Calculated properties

Within r2SCAN+rVV10, CsNO2 (space group Imm2) is found to have a V/N of 25 A^3/atom.
TiTaN3 (space group R3c) was studied in r²SCAN, where its V/N equals 11 A^3/atom.